Relaxed structures from a DFT study of the etch step *NH + HCl(g) → Cl (held as an anion, near the surface but with no covalent bond to it) + *NH-H (HCl splitting its H-Cl bond) on AlN(10-10), with one NH2 on each top Al and one H on each top N

They can include metastable forms, forms that only their symmetry keeps from distorting, and reference structures, such as a clean host or a free molecule. Many lattices were held, and may come from another functional. Learned potentials proposed many of the starting structures, and made any amorphous part.

A slab (48 Al, 1 Cl, 37 H and 60 N atoms), relaxed in r2SCAN+rVV10 with the first 72 atoms held:
146
Lattice="10.556 0 0 -4.6852 8.7729 0 0 0 27.5" pbc="T T F"
H 1.182 0.505 6
H 3.919 1.971 6
H 6.657 3.428 6
H -1.161 4.895 6
H 1.577 6.352 6
H 4.315 7.818 6
H 2.739 0.37 6.476
H 5.476 1.83 6.475
H 8.215 3.294 6.476
H 0.396 4.754 6.476
H 3.135 6.218 6.476
H 5.872 7.679 6.476
N 1.778 0.233 6.77
N 4.515 1.695 6.77
N 7.253 3.156 6.77
N -0.566 4.62 6.77
N 2.173 6.081 6.771
N 4.91 7.544 6.77
H 8.093 1.277 7.665
H 0.274 2.738 7.665
H 3.012 4.201 7.665
H 5.75 5.662 7.665
H -2.068 7.125 7.665
H 0.67 8.586 7.665
Al 1.391 0.721 8.49
Al 4.128 2.183 8.49
Al 6.866 3.645 8.49
Al -0.952 5.107 8.49
Al 1.786 6.569 8.49
Al 4.524 8.031 8.49
N 8.298 0.921 8.607
N 0.48 2.384 8.607
N 3.218 3.846 8.607
N 5.956 5.308 8.607
N -1.863 6.77 8.607
N 0.875 8.232 8.607
N 3.023 0.95 9.423
N 5.761 2.412 9.423
N -2.057 3.875 9.423
N 0.681 5.337 9.423
N 3.418 6.799 9.423
N -4.4 8.261 9.423
Al 6.633 0.752 9.457
Al 9.371 2.214 9.457
Al 1.553 3.676 9.457
Al 4.29 5.138 9.457
Al 7.028 6.6 9.457
Al -0.79 8.062 9.457
Al 0.003 0.001 11.213
N 6.924 0.212 11.232
Al 2.741 1.463 11.213
N -0.894 1.674 11.232
Al 5.479 2.925 11.213
N 1.843 3.136 11.232
Al -2.339 4.387 11.213
N 4.581 4.598 11.232
Al 0.398 5.849 11.213
N -3.237 6.06 11.232
Al 3.136 7.311 11.213
N -0.499 7.522 11.232
Al 5.278 0.001 12.131
N 1.648 0.213 12.116
Al 8.016 1.463 12.131
N 4.386 1.676 12.116
Al 0.198 2.925 12.131
N 7.124 3.138 12.116
Al 2.936 4.387 12.131
N -0.694 4.6 12.116
Al 5.673 5.849 12.131
N 2.043 6.062 12.116
Al -2.145 7.311 12.131
N 4.781 7.524 12.116
Al 1.37 0.733 13.906
N 8.296 0.946 13.918
Al 4.108 2.193 13.908
N 0.477 2.405 13.918
Al 6.843 3.655 13.904
N 3.216 3.866 13.92
Al -0.975 5.116 13.903
N 5.951 5.331 13.918
Al 1.766 6.581 13.901
N -1.867 6.791 13.917
Al 4.505 8.045 13.906
N 0.873 8.256 13.917
Al 6.65 0.737 14.817
N 3.014 0.943 14.806
Al -1.166 2.193 14.826
N 5.75 2.41 14.815
Al 1.57 3.648 14.817
N 8.486 3.863 14.798
Al 4.308 5.116 14.817
N 0.678 5.323 14.791
Al -3.515 6.586 14.815
N 3.414 6.788 14.798
Al -0.775 8.044 14.816
N -4.406 8.26 14.81
Al -0.005 0.031 16.594
N 6.94 0.222 16.597
Al 2.734 1.46 16.592
N -0.877 1.689 16.616
Al 5.458 2.94 16.597
N 1.857 3.125 16.615
Al 8.195 4.413 16.567
N 4.58 4.604 16.621
Al 0.376 5.873 16.556
N 7.31 6.064 16.597
Al 3.122 7.339 16.566
N -0.493 7.527 16.596
N 1.66 0.176 17.447
N 4.402 1.644 17.433
N 7.128 3.123 17.434
N -0.698 4.593 17.383
N 2.047 6.041 17.412
N 4.778 7.513 17.418
Al 8.043 1.445 17.541
Al 2.926 4.384 17.489
Al 5.687 5.862 17.529
Al -2.119 7.27 17.544
Al 0.626 8.743 17.53
Al 0.209 2.946 17.554
H -0.919 4.967 18.323
H 1.786 6.426 18.336
H 4.563 7.908 18.349
H 1.602 0.473 18.432
H 4.194 1.783 18.437
H 6.974 3.401 18.407
N -1.758 6.631 19.219
N 1.017 8.168 19.218
N 8.435 0.94 19.251
N 0.471 2.78 19.326
N 5.849 5.463 19.319
N 3.281 4.118 19.364
H -0.832 6.902 19.546
H 1.974 8.289 19.531
H 9.321 1.324 19.581
H 4.237 4.487 19.577
H 3.235 3.132 19.721
H 6.77 5.197 19.656
H 1.148 2.213 19.831
H 2.6 4.615 19.934
H 7.765 1.051 20.003
H -0.122 3.257 19.993
H 5.548 6.199 19.953
H -2.385 6.914 19.966
H 0.409 8.511 19.96
Cl 3.128 1.192 20.381
